We ran DFT (PBE) on Mn2KCl6 in P-31m and found that its crystallographic density Dx is 2.38 g/cm3, its signed distance to the hull of all other phases (positive above) is 2 meV atom⁻¹, its E_coh per atom is 3.20 eV atom⁻¹ and its total DOS at the Fermi energy is 0.54 per eV per atom.
We ran r²SCAN+rVV10 on Tl2TeCl6 in Fm-3m and found that its crystallographic density Dx is 4.97 g/cm3, its signed distance to the hull of all other phases (positive above) is -45 meV atom⁻¹ and its E_coh per atom is 2.71 eV atom⁻¹.